## rutile hafnium oxide
DFT-r2SCAN results
unit-cell edge length a: 4.817 Å
c-axis length: 3.206 Å

## ordered InGa₀.₅Al₀.₅O₃ [R3], germanium substitutional on gallium, substitution level 1/4
DFT-PBEsol results
unit-cell edge length a: 5.258 Å
c-axis length: 13.77 Å
average distance from the impurity site to the 6 nearest atoms: 1.971 Å
relative variation of the volume per atom: 0.915 %